Simulation summary

* thermal ALD of CoSi2 on Si-terminated CoSi2(111) from Co(iPr-dad)2, then SiCl4, then H2, doses: 10 Pa for 2 s then 100 Pa for 10 s then 100 Pa for 10 s, with 5 s purges, iPr-dad: 1,4-diisopropyl-1,4-diazabutadiene: a mean-field microkinetic model on RPBE//rev-vdW-DF2 (worse than guessing on published processes) (remark: this model missed its lab check; growth from the precursor alone may be false; the model has no sink for the precursor's carbon, so any that stays limits growth; no growth of CoSi2; that may be false, as this functional puts deposition too far uphill) net Co growth per cycle (100 °C) 0.00 atoms/nm², net Si growth per cycle (100 °C) 0.00 atoms/nm², net Co growth per cycle (200 °C) 0.00 atoms/nm², net Si growth per cycle (200 °C) 0.00 atoms/nm², net Co growth per cycle (300 °C) 0.00 atoms/nm², net Si growth per cycle (300 °C) 0.00 atoms/nm²
* thermal ALD of CoSi on Co/Si-terminated CoSi(100) from Co(CH2CHCH2)(CO)3, then SiH4, doses: 10 Pa for 2 s then 100 Pa for 10 s, with 5 s purges: a mean-field microkinetic model on optB88-vdW//rev-vdW-DF2 (worse than guessing on published processes) (remark: this model missed its lab check; growth from the precursor alone may be false; the model has no sink for the precursor's carbon, so any that stays limits growth; no growth of CoSi, with solid C favoured; that may be false, as this functional puts deposition too far uphill; not yet steady) net Co growth per cycle (100 °C) 0.031 atoms/nm², net Si growth per cycle (100 °C) 0.063 atoms/nm²